Computed values

Fe5Pt3Ni2 [P4/mmm] / PBE (remark: doubtful: it includes the strain energy of another functional's geometry) / formation energy from the elements -0.11 eV atom⁻¹